Calculated properties

Q: What does RPBE-D3//r2SCAN+rVV10 give for RuO4/freestanding 1L-MoS2 with V_S in the top S plane at a concentration of 1 per 16 sites of that plane (molecular adsorbate, areal density 0.72 nm⁻²) (remark: not checked against measurements; at best metastable, as a reacted form is lower in r2SCAN+rVV10)?
A: The binding energy to the surface (negative if bound) is -0.53 eV.

Task: estimate the optB88-vdW//rev-vdW-DF2 result for atomic F adsorbed on Si-terminated tetragonal MoSi2(112) precovered with 14.5 F per nm² (1.24 nm² surface supercell) (remark: the same calculation in rev-vdW-DF2 missed its lab check on clean surfaces; the surface itself rearranges; the layer has a lower arrangement that the search missed; may include a further rebuilding of the surface).
Answer: ΔE_ads (negative for stable adsorption) -4.96 eV and adsorption energy relative to that on the clean surface (positive = destabilized) 0.63 eV

Task: estimate the r2SCAN+rVV10 result for NH3 adsorbed on bare ZrN(100) (coverage 0.73 per nm², intact) (remark: this method missed its lab check; the program warned about an electronic state).
Answer: binding energy to the surface (negative if bound) -1.02 eV

Task: estimate the ωB97M-V//r2SCAN+rVV10 result for H2S on Si0.5Ge0.5(100) where every dimer has OH on its Si atom and H on its Ge atom, these alternating sides along the row (molecular adsorbate, areal density 0.82 nm⁻²) (remark: not checked against measurements; one random arrangement of the alloy).
Answer: binding energy to the surface (negative if bound) -0.40 eV

Q: What does ωB97M-V//r2SCAN+rVV10 give for H2O on GaN(0001) where each top Ga atom carries either NH2 (three in four) or NH3 (one in four) (molecular adsorbate, areal density 0.95 nm⁻²) (remark: not checked against measurements; the slab has an unscreened polarization field)?
A: The binding energy to the surface (negative if bound) is -0.32 eV.

Task: estimate the RPA@PBEsol//r2SCAN+rVV10 result for the PH3/Si(100) adsorption system, bare p(2×2) substrate with buckled dimers (molecular adsorbate, areal density 0.85 nm⁻²) (remark: not checked against measurements).
Answer: binding energy to the surface (negative if bound) -1.04 eV

Q: What does RPBE-D3//r2SCAN+rVV10 give for Ta(NtBu)(NEt2)3 adsorbed on Ge(100)-(2×1), with one Cl on each dimer atom (molecular adsorbate, areal density 0.39 nm⁻²) (remark: not checked against measurements; the gap nearly closes, so it's sensitive to the cell and method)?
A: The binding energy to the surface (negative if bound) is -0.72 eV.

Q: What does rev-vdW-DF2//r2SCAN+rVV10 give for adsorption system of SiH4 on hydroxylated HfO2(001) (monoclinic phase), 7.6 bridging OH nm^-2 (molecular adsorbate, areal density 0.95 nm⁻²) (remark: not checked against measurements)?
A: The binding energy to the surface (negative if bound) is -0.27 eV.